{"formula": "fcc Rh Σ3 [1-10] ATGB with (552)/(112) planes", "xc": "PBEsol + Landauer transport", "remark": "the same calculation in r2SCAN missed its lab check", "areal resistance [fΩ m²]": 0.182, "mean reflection coefficient for electrons arriving from the (552) grain [%]": 28.8, "mean reflection coefficient for electrons arriving from the (112) grain [%]": 29.9, "G/A (Landauer) [×10¹⁵ S/m²]": 1.612}
{"formula": "the Σ3 (112)[1-10] symmetric tilt grain boundary (coherent twin) in bcc Mo", "xc": "LAK + Landauer transport", "remark": "the same calculation in r2SCAN missed its lab check", "areal resistance [fΩ m²]": 0.667, "mean electron reflection probability [%]": 43.4, "G/A (Landauer) [×10¹⁵ S/m²]": 0.6505}
{"formula": "Sc-rich antiphase domain boundary on (1 0 0), displacement 1/2[1 -1 1], in CsCl-type ScAl", "xc": "r2SCAN + Landauer transport", "remark": "this method missed its lab check on pure metals' clean boundaries; without spin, though a magnetic state lies lower", "areal resistance [fΩ m²]": 2.97, "mean electron reflection probability [%]": 52.9, "G/A (Landauer) [×10¹⁵ S/m²]": 0.1781}
{"formula": "7 atomic planes of B1 TiN(111), N-terminated, between MnP-type NiSi(010) electrodes", "case": "films in order from the bottom, supercell of 4/15/4 surface cells, strained ≤ 3.7% to match, close-packed rows of each film at 5° then 5° to those of the film below", "xc": "PBEsol + Landauer transport", "remark": "the same calculation in r2SCAN missed its lab check on sharp joins of pure metals; an idealized interface; may not be converged", "areal resistance [fΩ m²]": 4.37, "mean electron reflection probability [%]": 71.6, "G/A (Landauer) [×10¹⁵ S/m²]": 0.1638}
{"formula": "Σ17 (410)[001] symmetric tilt grain boundary in fluorite NiSi2", "xc": "LAK + Landauer transport", "remark": "the same calculation in r2SCAN missed its lab check on pure metals' clean boundaries; a lower structure may exist", "areal resistance [fΩ m²]": 3.82, "mean electron reflection probability [%]": 65.7, "G/A (Landauer) [×10¹⁵ S/m²]": 0.1723}
{"formula": "the Σ21 (4-21)[11-2] symmetric tilt grain boundary in rock-salt TiN", "xc": "LAK + Landauer transport", "remark": "the same calculation in r2SCAN missed its lab check on pure metals' clean boundaries", "areal resistance [fΩ m²]": 1.75, "mean electron reflection probability [%]": 68.7, "G/A (Landauer) [×10¹⁵ S/m²]": 0.3918}
{"formula": "the asymmetric 52.2° grain boundary (5 -11 3)/(-5 -9 7) (Σ31) in CsCl-type IrAl", "xc": "PBEsol with spin–orbit coupling + Landauer transport", "remark": "the same calculation in r2SCAN missed its lab check on pure metals' clean boundaries; may depend on the cell's size; a form of nearly equal energy has another resistance; may not be converged", "areal resistance [fΩ m²]": 9.57, "mean reflection coefficient for electrons arriving from the (5 -11 3) grain [%]": 74.7, "mean reflection coefficient for electrons arriving from the (-5 -9 7) grain [%]": 74.3, "G/A (Landauer) [×10¹⁵ S/m²]": 0.07790}
{"formula": "the CsCl-type RuAl(110) / 7.9 H atoms per nm² / CsCl-type RuAl(110) junction", "case": "listed from the bottom up, close-packed rows parallel", "xc": "r2SCAN + Landauer transport", "remark": "this method missed its lab check on sharp joins of pure metals; an idealized interface; it has moments that may be an artifact", "areal resistance [fΩ m²]": 0.258, "mean electron reflection probability [%]": 26.0, "G/A (Landauer) [×10¹⁵ S/m²]": 1.006}